DFT results

With r2SCAN, we obtain for YScMgRu (P4mm, no. 99) a stiffness coefficient c11 of 159 GPa, a stiffness coefficient c12 of 32.4 GPa, a stiffness coefficient c13 of 47.0 GPa, a stiffness coefficient c33 of 65.3 GPa, a stiffness coefficient c44 of 41.3 GPa and a stiffness coefficient c66 of 19.1 GPa.
With r2SCAN, we obtain for CaMg₇Cu₅ (Imm2, no. 44) a stiffness coefficient c11 of 115 GPa, a stiffness coefficient c12 of 40.4 GPa, a stiffness coefficient c13 of 28.4 GPa, a stiffness coefficient c22 of 127 GPa, a stiffness coefficient c23 of 20.2 GPa and a stiffness coefficient c33 of 130 GPa.
Calculations on Cs₂U₃TaO₁₂ (C2/m, no. 12) with r2SCAN+U yield a stiffness coefficient c44 of 46.0 GPa, a stiffness coefficient c55 of 50.4 GPa, a stiffness coefficient c66 of 51.0 GPa, a stiffness coefficient c15 of -14.6 GPa, a stiffness coefficient c25 of 7.4 GPa and a stiffness coefficient c35 of -3.1 GPa.
Calculations on Li₂Ta₂O₃F₆ (P3₁21, no. 152) with r2SCAN yield a stiffness coefficient c11 of 87.5 GPa, a stiffness coefficient c12 of 36.1 GPa, a stiffness coefficient c13 of 28.1 GPa, a stiffness coefficient c33 of 73.0 GPa, a stiffness coefficient c44 of 10.4 GPa and a stiffness coefficient c14 of -3.5 GPa.
With r2SCAN, we obtain for La₂Ni₃Rh (R3̄m, no. 166) a stiffness coefficient c11 of 161 GPa, a stiffness coefficient c12 of 105 GPa, a stiffness coefficient c13 of 96.3 GPa, a stiffness coefficient c33 of 155 GPa, a stiffness coefficient c44 of 32.3 GPa and a stiffness coefficient c14 of 7.5 GPa.
With r2SCAN, we obtain for Li₃Sr₂C₆O₆N₆F (P6₃/m, no. 176) a stiffness coefficient c11 of 165 GPa, a stiffness coefficient c12 of 53.6 GPa, a stiffness coefficient c13 of 24.8 GPa, a stiffness coefficient c33 of 116 GPa and a stiffness coefficient c44 of 13.5 GPa.
Calculations on Cr₄SnSe₈ (R3̄m, no. 166) with r2SCAN yield a stiffness coefficient c11 of 96.1 GPa, a stiffness coefficient c12 of 35.0 GPa, a stiffness coefficient c13 of 24.3 GPa, a stiffness coefficient c33 of 47.7 GPa, a stiffness coefficient c44 of 25.4 GPa and a stiffness coefficient c14 of -6.8 GPa.
Calculations on NbVS₄ (Pm, no. 6) with r2SCAN+rVV10 yield a stiffness coefficient c44 of 12.1 GPa, a stiffness coefficient c55 of 11.6 GPa, a stiffness coefficient c66 of 61.0 GPa, a stiffness coefficient c15 of -2.9 GPa, a stiffness coefficient c25 of 2.7 GPa and a stiffness coefficient c35 of 0.3 GPa.